- single Sn adatom at a densely packed step edge of W(110): transition-state theory on RPBE with r2SCAN+rVV10's prefactor (remark: the same calculation in r2SCAN+rVV10 missed its lab check on barriers) terrace hopping rate per path at 25 °C 380000 s⁻¹, terrace hopping rate per path at 100 °C 8.6e+06 s⁻¹, terrace hopping rate per path at 250 °C 3e+08 s⁻¹, terrace hopping rate per path at 400 °C 2.2e+09 s⁻¹
- GaP (gallium(III) phosphide), Ge$_{P}$ center, spin-polarized, total moment 1 μB at charge state 0 and 0 μB at charge state -1: DFT (r2SCAN) (remark: depends on the cell's size; such energies were too low in their lab check) vertical photoluminescence energy for electron capture at charge 0 1.61 eV, vertical optical transition energy for electron ionization at q = -1 1.76 eV, vertical optical emission energy, defect to valence band, charge -1 before capture 0.09 eV, vertical absorption energy for exciting a valence band electron to the defect at charge 0 0.24 eV
- thermal atomic layer deposition of Rh on Rh(100) using [RhCl(PF3)2]2 and SiH4, doses: 10 Pa for 2 s then 100 Pa for 10 s, with 5 s purges: a mean-field microkinetic model on r2SCAN+rVV10//rev-vdW-DF2 (worse than guessing on published processes) (remark: this model missed its lab check; some by-products' volatility is assumed; self-limited growth, with solid Rh2Si favoured; growth that counts as self-limited may still rise with the dose) net per-cycle Rh growth at 300 °C 28 atoms/nm², net per-cycle Rh growth at 400 °C 28 atoms/nm²
- the reaction Ti(C6H6)2(g) + 1/2 Si2H6(g) → TiSi(s) + 2 C6H6(g) + 3/2 H2(g): RPBE//rev-vdW-DF2 (remark: this method missed its lab check, putting depositions too far uphill) ΔE$_{elec}$ of reaction -2.00 eV, Gibbs free energy change at 200 °C for gaseous reactants and products each at 1 bar -3.11 eV, Gibbs free energy change at 300 °C for gaseous reactants and products each at 1 bar -3.34 eV, Gibbs free energy change at 400 °C for gaseous reactants and products each at 1 bar -3.56 eV
- Re cluster with 4 atoms on Mo(110), most stable structure located, not reacted with the substrate: DFT-PBEsol (remark: the same calculation in r2SCAN+rVV10 missed its lab check) −E$_{form}$ per atom of the adsorbed cluster, relative to isolated adatoms (positive = stable) 0.39 eV, energy to remove one atom from the cluster as an isolated adatom 0.87 eV, energy per atom relative to the bulk metal 1.10 eV, average binding energy per atom of the supported cluster, free-atom reference (positive = bound) 7.69 eV, reaction energy for dissociation into adsorbed fragments of 2 and 2 atoms 1.23 eV
- SnO$_{2}$ glass, reaction Sn-O + CH3OH → Sn-OCH3 + H-O of one molecule with one Sn-O bond, transition state for one 1.92 Å Sn–O bond chosen for a low TS energy, attacked Sn bonded to 6 O, leaving O bonded to 2 Sn with a bond angle of 140°: r2SCAN+rVV10 (remark: a learned potential made the glass; other bonds change too; the attacked bond doesn't fully break) distance between the attacked Sn and the leaving O 2.05 Å, separation between the Sn under attack and the incoming molecule's O 2.41 Å, separation between the incoming molecule's O and the transferred H 1.46 Å, d(O_leaving–H_transferred) 1.05 Å
- single Zn adatom on the Al(110) surface: r2SCAN+rVV10 (remark: this method missed its lab check on metal adatoms) E$_{b}$ of the adatom relative to the free atom (negative = bound) -1.615 eV
- amorphous In-Ga-Zn oxide (In:Ga:Zn = 4:1:1), In atom (neighbours O at 2.07, 2.11, 2.18 and 2.21 Å; H at 1.98 Å; nearest metal In at 3.26 Å; 1.98 Å from the defect) at an O vacancy holding one H (charge -1; as H on metal; the missing O was bonded to 4 In; nearest metals In at 1.8 Å, In at 2.1 Å, In at 2.5 Å, In at 2.5 Å and Ga at 3.4 Å): HSE06 on r2SCAN geometries (remark: such values missed their lab check, which had only other elements; a learned potential made the glass; it may ionize in a larger cell; metals trap two of the electrons, and in HSE06 such forms are almost never as stable as charge +1) ¹¹⁵In quadrupole coupling C_Q (eQV_zz/h) -282 MHz, quadrupole asymmetry parameter η 0.74
- initially clean Ag(111) after adsorption of 27.8 O atoms per nm², removal of one surface atom as Ag(g), surface area of 0.86 nm² per cell: RPBE//r2SCAN+rVV10 (remark: not checked against measurements; a rebuilt layer, which a real surface needn't reach; an upper bound; the slab may be too thin) removal energy at the easiest site found, with any ligands taken from the surface 2.15 eV
- α-cristobalite SiO2(101) with 4.9 single silanols per nm², reaction O-H* + Pd(acac)2 → O-Pd(acac)* + Hacac (first ligand exchange), 1.63 nm² cell: r2SCAN+rVV10 length of the newly formed Pd–O bond in the product 1.96 Å
- polar orthorhombic (Pca21) Hf0.5Zr0.5O2 with Ca on 3.12% of the cation sites and W on 3.12% of the cation sites, stress-free, one quasi-random Hf15Zr15CaWO64 cell, single domain, axis 1 the long one and 3 along the polarization as counted from fluorite: hybrid DFT (HSE06) (remark: not checked against measurements) elastic stiffness coefficient c44 (Voigt notation) 90 GPa, elastic stiffness coefficient c55 (Voigt notation) 78 GPa, elastic stiffness coefficient c66 (Voigt notation) 121 GPa
- pristine tantalum (110) substrate, surface Ta atom (bonded to H and 10 Ta; 0.1 Å above the adsorbate-free surface's top heavy atom) beside reacted AlMe2Cl (split into C2H5Al (on Ta), H (on Ta) and Cl (on Ta)), adsorbate coverage of 0.81 per nm²: RPBE ΔSCF on r2SCAN+rVV10 geometries (remark: its lab check passed, but had no case like this; other products may be lower) Ta 4f7/2 BE (vs. E$_{F}$, one-point calibration to experiment) 22.16 eV, Ta 4f7/2 core-level shift with respect to the substrate line 0.59 eV
- reaction HCOOH* → HCOO* + H* on Ru(10$\bar{1}$5) precovered with 1.2 DMPD per nm², 1.69 nm² cell, dmpd: 2,4-dimethylpentadienyl: r2SCAN+rVV10//rev-vdW-DF2 (remark: the same calculation in rev-vdW-DF2 missed its lab check on clean surfaces' barriers) activation energy from the adsorbed reactant 0.42 eV, activation energy of the reverse reaction from the separately adsorbed products 1.73 eV
- breaking of the Si-Ge bond in a cluster model of SiGe, Si(GeH$_{3}$)(OH)$_{2}$-GeH$_{3}$, on reaction with OH⁻ in the aqueous phase, 1 extra explicit H2O, 1 M etchant, associative mechanism: ωB97M-V/SMD//B3LYP-D4 (remark: this method missed its lab check; with so few waters the barrier may be far off; ωB97M-V's barriers for Ge and SiGe are far above those from measured etch rates) gas-phase electronic energy component of the Gibbs free energy of activation at 25 °C 50.0 kJ mol⁻¹, implicit solvation contribution to the free energy barrier at 25 °C 2.7 kJ mol⁻¹, ΔZPE‡ at 25 °C -5.9 kJ mol⁻¹, thermal enthalpy contribution to ΔG‡ at 25 °C -3.3 kJ mol⁻¹, −TΔ‡S (25 °C) 8.2 kJ mol⁻¹
- otherwise H-covered Si(001)-2×1, reaction Ge2H5* + H* → GeH2* + GeH4(g) (elimination from an adsorbed fragment; the group's GeH3 leaves with the other site's H, and its Ge atom bonds to that site) at the two atoms of one dimer (Si-Ge2H5 and Si-H), 2.36 nm² cell: r2SCAN+rVV10 (remark: not checked against measurements; other bonds change too) reaction energy ΔE with the products at infinite separation 1.68 eV, reaction energy excluding product desorption 1.44 eV, energy cost of releasing the product molecule from the surface into the gas phase 0.24 eV
- Be (beryllium) (space group P6$_{3}$/mmc), shear plane (10$\bar{1}$0), shear direction [$\bar{1}$2$\bar{1}$0], remaining stresses zero: DFT (r2SCAN) min. phonon freq. (14% shear strain, small-supercell q-points, excl. Γ acoustic modes, imaginary if < 0) 7.07 THz